Computed values

[r2SCAN] Ti6GaC4 [Cmcm]: elastic constant (C44) = 116 GPa, elastic constant (C55) = 164 GPa, elastic constant (C66) = 174 GPa
[r2SCAN] MgMoPt6 [P4/mmm]: net moment = 0.00 μB per atom
[r2SCAN+rVV10] SbTe5 [P2/m, monoclinic]: resistivity times mean free path along worst axis = 105 ×10⁻¹⁶ Ω m²
[r2SCAN] AlBi2GaO6 [P21/c, monoclinic]: hydrostatic bulk modulus = 188 GPa
[r2SCAN] NiRuZnAl [F-43m]: mean Bader basin volume (Ni) = 13.6 Å³, mean Bader basin volume (Ru) = 20.1 Å³, mean Bader basin volume (Zn) = 10.7 Å³, mean Bader basin volume (Al) = 5.7 Å³
[r2SCAN+rVV10] Rb3ErSc2Se6 [C2/m]: distance to the next valence band = 0.00 eV
[r2SCAN] AsFeNb [F-43m, cubic]: bulk over shear modulus = 1.92, longitudinal sound speed = 6.47 km/s, transverse sound speed = 3.59 km/s, mean sound speed = 4.00 km/s, Debye temperature = 481 K, minimum lattice thermal conductivity = 1.2 W/(m K)
[r2SCAN + spin-orbit coupling] GaO7RbSe2 [R-3m, rhombohedral]: valence spin splitting = 0.00 meV, valence spin splitting coefficient α = 0.00 eV Å, conduction spin splitting = 0.00 meV, conduction spin splitting coefficient α = 0.00 eV Å
[r2SCAN] ZrRuC [P-62m]: plasma frequency = 4.22 eV, rms Fermi velocity = 4.35 ×10⁵ m/s, resistivity times mean free path = 12.5 ×10⁻¹⁶ Ω m², lowest plasma frequency = 1.92 eV, highest plasma frequency = 6.78 eV, resistivity times mean free path along best axis = 4.96 ×10⁻¹⁶ Ω m²
[r2SCAN] Ag3AlCa4 [Pmm2, orthorhombic]: nearest neighbours (Ag–Al) = 2.73 Å, nearest neighbours (Ag–Ag) = 2.84 Å, nearest neighbours (Ca–Ag) = 3.13 Å, nearest neighbours (Ca–Al) = 3.18 Å
[r2SCAN] VWC [P3m1]: plasma frequency = 5.51 eV, rms Fermi velocity = 5.47 ×10⁵ m/s, resistivity times mean free path = 9.19 ×10⁻¹⁶ Ω m², lowest plasma frequency = 5.22 eV, highest plasma frequency = 6.05 eV, resistivity times mean free path along best axis = 7.85 ×10⁻¹⁶ Ω m²
[r2SCAN] Cm(SO4)Cl [P21/c]: quadrupole coupling size (Cl) = 8.70 MHz, highest NQR line (Cl) = 4.50 MHz